Simulation summary

- Os2FeSn (Fm-3m, No. 225): DFT-PBEsol elastic Debye temperature 335.9 K